crystal, space group, system, functional, remark, result
neutral H atom interacting with a neutral Fe atom in vacuum, -, "most stable electronic state found, E = 0 for the dissociated atoms", scalar-relativistic LDA, not checked against measurements, interaction energy (0.6 Å apart) 32.29 eV; interaction energy (0.7 Å apart) 17.68 eV; interaction energy (0.8 Å apart) 9.379 eV; interaction energy (0.9 Å apart) 4.349 eV; interaction energy (1 Å apart) 1.223 eV; interaction energy (1.1 Å apart) -0.700 eV
IGZO, P2/m, "vacancy-hydrogen pair (V_{Ga}–H_{i}), Ga and Zn ordered in rows, charge -1, spin 1/2, about C1 symmetry, nucleus: Zn with 4 O at 1.96 to 2.00 Å, 2.0 Å from the atom with the most spin", PBEsol on HSE06 geometries, this charge is never the stable one; the isotropic part lacks core polarization, isotropic ⁶⁷Zn hyperfine coupling a -13.6 MHz; axial ⁶⁷Zn hyperfine coupling b (A∥ = a + 2b) -2.74 MHz
(10-10)-oriented 180° domain wall in Zn0.750Be0.250O with the wurtzite structure, -, "zigzag inversion domain wall IDB*, one random distribution of the alloying elements, 216 sites in the model", HSE06 on r2SCAN+rVV10 geometries, not checked against measurements, "wall energy 135 mJ/m²; mean barrier for the wall to move one step, held flat 259 mJ/m²"
S at the coincidence interface of Rh(111) with N-terminated WC-type TaN(0001), -, "one solute atom per 1.00 nm², matched at 16:13 surface cells, rotated by 13.9°, TaN strained by 1.5% and 1.5%", RPBE, "not checked against measurements; an idealized interface, with no sites tried inside the TaN", segregation energy from a substitutional site in bulk Rh (negative if bound) (most stable site) -1.36 eV
"otherwise clean Si(001)-2×1, with its top three layers of Ge", -, "reaction Cl* + H* → HCl(g) (recombinative desorption) at the two atoms of one dimer (Ge-Cl and Ge-H), 2.36 nm² simulation cell", RPBE//r2SCAN+rVV10, r2SCAN+rVV10 missed its lab check on barriers, activation barrier 1.63 eV; reverse barrier (from the adsorbed products) 0.12 eV
gas-phase ion-pair formation e⁻ + MoCl5(NHtBu) → MoCl5⁻ + NHtBu⁺ (rearranged) + e⁻, -, -, B2GP-PLYP-D3(BJ)//ωB97X-D3(BJ), not checked against measurements; the neutral has a lower form, thermochemical threshold energy at 0 K 2.86 eV
Ru(10-11) surface of hcp Ru with one chemisorbed F atom per cell, -, "termination with d₁₂ = 0.34 Å as cut, surface area per cell 105 Å²", r²SCAN, -, mean Ru-F bond length between added atoms and the substrate 2.22 Å
indium(III) antimonide, -, substitutional fluorine impurity at the antimony site (F_{Sb}), DD-RSH-CAM, a charge may not be stable; a further charge may be stable; this method missed its lab check, highest stable charge 2 e; lowest stable charge 0.00 e
dissociative electron capture by WCl(OH) in the gas phase giving WCl + OH⁻, -, -, r2SCAN-D4//ωB97X-D3(BJ), not checked against measurements; a ground state's spin is unsure, thermochemical threshold energy at 0 K 3.03 eV
"Si(111), H-capped at every top Si atom, with Br in place of 5.2 H per nm²", -, "removal of one surface atom as SiBr4(g), in-plane supercell area: 1.15 nm2", RPBE//r2SCAN+rVV10, not checked against measurements; an upper bound, "removal energy (at the easiest site found, with any ligands taken from the surface) 5.06 eV"
gas-phase reaction Cd(OMe)2 → CdH(OMe) + HCHO, -, -, ωB97M(2)//PBE0-D3(BJ), not checked against measurements, reaction enthalpy at 298 K 64.8 kJ/mol
aluminum, Fm-3m, cleavage on the (100) plane, r²SCAN, this method missed its lab check; leaves out plastic flow and lattice trapping, Griffith mode-I fracture toughness (lowest over the crack front's directions) 0.51 MPa m^0.5; Griffith mode-I fracture toughness (highest over the crack front's directions) 0.52 MPa m^0.5
"H2* on CO-precovered Rh(111), 9.9 CO nm⁻²", -, periodic surface cell of 1.01 square nanometres, rev-vdW-DF2, -, net Bader charge on the adsorbate 0.09 e; work function change on adsorption -0.10 eV; highest harmonic wavenumber of the adsorbate 2974 cm-1
γ-indium monoselenide, R3m, interstitial sodium (Na_{i}), HSE06 + a hydrogenic model with r2SCAN's band mass, a lower state may be missing; this method missed its lab check, transition level above valence band (+1/0) 1.14 eV; transition level below conduction band (+1/0) 0.02 eV
HBr on bare beta-Si3N4(0001), -, "coverage 0.67 per nm², reacted: split into Br (on Si) and H (on N), 1 Br-H bond opened", ωB97M-V//r2SCAN+rVV10, "not checked against measurements; the surface is metastable, as it has a lower form; other products may be lower", reactive adsorption energy from the gas (negative if exothermic) -3.57 eV
Pd2YSi, Pnma, "r2SCAN-optimized geometry, lattice parameters a > b > c", PBEsol + Boltzmann transport with a constant relaxation time, the same calculation in r2SCAN missed its lab check on Hall coefficients for a constant mean free path; so anisotropic that a polycrystal's value can lie far from the mean, ordinary weak-field Hall coefficient at 295 K (negative if electron-like) (field along a) -10.7 ×10⁻¹⁰ m³/C; ordinary weak-field Hall coefficient at 295 K (negative if electron-like) (field along b) 0.315 ×10⁻¹⁰ m³/C; ordinary weak-field Hall coefficient at 295 K (negative if electron-like) (field along c) -6.21 ×10⁻¹⁰ m³/C; ordinary weak-field Hall coefficient at 295 K (negative if electron-like) (averaged over directions) -5.52 ×10⁻¹⁰ m³/C
the gas-phase reaction Ru(C2H5)Cp(CO) + Si(NH2)4 → RuH(NHSi(NH2)3)(C2H5)Cp(CO), -, second reactant: a molecular model of an amino group; surface modeled: silicon nitride, ωB97M-V//ωB97X-D3(BJ), not checked against measurements, "activation enthalpy at 298 K (from separated reactants, singlet path) 87.6 kJ/mol"
the gas-phase dissociative electron attachment e⁻ + AlCl(AsH3) → Al(AsH3)⁻ + Cl, -, -, CCSD(T)//ωB97X-D3(BJ), not checked against measurements, thermochemical threshold energy at 0 K 4.49 eV
amorphous In-Ga oxide (In:Ga = 1:1), -, "O atom (bonded to 2 In and 1 Ga at 1.85 to 2.13 Å), defect-free, quenched sample 2", r²SCAN, such values missed their lab check; a learned potential made the glass, quadrupole coupling C_Q of ¹⁷O 5.37 MHz; field-gradient asymmetry η 0.22
monolayer H-MoTe2 on a polar monolayer of α-In2Se3, -, "2×2 on √3×√3 cells, rotated by 30°, the polar layer strained to fit, the polar layer's dipole away from H-MoTe2, which lies on its sixfold side", optB86b-vdW, "not checked against measurements; rough, as the gap is nearly or fully closed", interlayer binding energy 19.48 meV/Å²; interlayer spacing between the facing atomic planes 3.480 Å
single Pt atom on free-standing monolayer 1H-WSe2 with a single W vacancy, -, "in its adsorbed configuration, reached from the upper face", r2SCAN+rVV10, -, Bader charge of Pt -0.05 e; Hirshfeld moment of Pt 0.00 μB; net spin moment 0 μB; shortest Pt-Se distance 2.44 Å; shortest Pt-W distance 2.84 Å
amorphous indium gallium zinc oxide with an atomic ratio of In:Ga:Zn = 1:3:2, -, "O atom (of a hydroxyl; neighbours Zn at 2.00 Å (which has 4 O), Zn at 2.06 Å (4 O), In at 2.26 Å (5 O); H at 1.000 Å; 1.0 Å from the defect) at interstitial H (charge +1; as a hydroxyl; nearest metals Zn at 2.5 Å, In at 2.5 Å, Ga at 2.5 Å, Zn at 2.6 Å and In at 2.7 Å)", HSE06 ΔSCF on r2SCAN geometries, "a learned potential made the glass; without the cell's charged background, about 0.2 eV higher per unit of positive charge", core-level O 1s binding-energy shift (relative to its element's mean in the defect-free film) 1.14 eV
"one Au atom on a free-standing 1H-MoSe2 monolayer with an Se tetravacancy, two adjacent sites vacant in both the top and bottom faces", -, -, HSE06+rVV10 on r2SCAN+rVV10 geometries, the same calculation in r2SCAN+rVV10 missed its lab check, "binding energy (at its deepest site, against the free atom, positive if bound) 3.23 eV; energy relative to the free atom (at the transition state for passing through) -0.92 eV; energy relative to an adatom on the pristine sheet (at its deepest site) -2.35 eV; energy relative to an adatom on the pristine sheet (at the transition state for passing through) -0.04 eV"
reaction Mo(CH2CHCH2)Cp(CO)* → Mo(CH2CHCH2)(CO)* + (Cp)* on Mo(321), -, -, rev-vdW-DF2, this method puts whole depositions too far uphill, reaction energy (each species adsorbed separately) -0.75 eV